Computed values

| Formula | System | Theory | E_mix (reference: BiSbS3 and BiSbSe3 sheets of the same type) [meV per atom] |
|---|---|---|---|
| Bi3Sb3Se5S4 | sheet | SevenNet-0 (machine-learned potential) | -0.051 |